Calculated properties

Crystal, System, Theory, Harmonic wavenumber (intensity-weighted mean) [cm-1], Harmonic wavenumber with D in place of H [cm-1]
"Si(100)-(2×1), with one H on each dimer atom", "band of the bend of SiH bonded to three Si (6 modes per cell) at the reacting site before the step Si-H* + Si(nPr)Cl3 → Si-Si(nPr)Cl2* + HCl, 1.2 nm² cell", r²SCAN+rVV10, 616, 455